First-principles data

Compound & Space group & Case & Theory & Result \\
\hline
Sr2TiSnO6 & Fm-3m & -1% biaxial strain in the (001) plane & PBEsol & strain energy 3.150 meV atom⁻¹; half-trace of the in-plane stress tensor (compression negative) -3.813 GPa \\
NaCrO2 & C2/m & - & PBE+U & maximum spin magnetic moment on a single atom 2.487 μB \\
Ba$_2$SbVO$_6$ & P4/mmm & - & PET-OMat-S (machine-learned potential) & mean atomic volume 14.1 Å^3/atom \\
ordered CoGe$_{0.5}$Si$_{2.5}$Pd & P4mm & - & PBEsol & calculated bandgap energy 0.00 eV \\